Compound & Symmetry & Case & Method & Remark & Result \\
\hline
SnNbVS6 & Cm & - & rev-vdW-DF2 & - & net magnetization 0.09 μB/atom \\
(110) CuLiH₂ surface & I4̄2d, tetragonal & 9.0 Å film & GGA-PBE & - & E_vac − E_CBM 2.58 eV \\
Bi₂P₂Te₂S & P2/m, monoclinic & - & r²SCAN & - & calculated energy gap 0.00 eV \\
RuB₂ & Pmmn, orthorhombic & Co substituting for Ru (CoRu), 1 in 8 & r²SCAN & - & DOS near E_F (about ±0.4 eV) 0.282 states/eV per atom \\
NbTaCN & R3m, rhombohedral & Sb substituting for Nb (SbNb), 1 in 7 & LAK & doubtful: it includes the strain energy of another functional's geometry & energy of substitution 5.84 eV \\
ZrHfCN & P4/mmm, tetragonal & neutral Zr monovacancy (VZr), 32-atom cell, from the pure elements & GGA-PBE & doubtful: it includes the strain energy of another functional's geometry & E_form 6.05 eV \\
(010) wolframite-type VInO₄ surface & P2/c, monoclinic & 5.7 Å film & SevenNet-0 (machine-learned potential) & - & E_surf 0.23 J m-2 \\
MoSeTe & P6₃mc, hexagonal & sheet, 2 layers & LDA+SOC & - & calculated energy gap 0.67 eV \\
(010) Sb₂SeTe₂ surface & C2/m, monoclinic & 4.2 Å film & GGA-PBE & - & E_vac − E_CBM 3.25 eV \\
Al₄Sb₂AsP & P4̄2m, tetragonal & - & GGA-PBE & - & heat of formation -0.31 eV atom⁻¹ \\
SrCaBr4 & R-3m & neutral Sr vacancy, 24-atom cell & PW91 & - & calculated largest gap near E_F 4.056 eV; calculated electronic gap between occupied and empty levels 0.000 eV \\
(100) TiLuO₃Cl surface & C2/m, monoclinic & 4.8 Å film & CHGNet 0.3.0+D3(BJ) (machine-learned potential) & - & E_surf 0.88 J m-2 \\